Computed values

r²SCAN+rVV10 predicts that the reaction SiHCl(g) → SiHCl* (addition to dangling bonds; the Si atom bridges the two sites) at the two atoms of one dimer (bare Si and bare Si) on Cl-terminated Si(001)-2×1 (except at the reaction site) (A_cell = 2.36 nm²) has a zero-point correction to the reaction energy (from the separated reactants to the product) of 0.11 eV.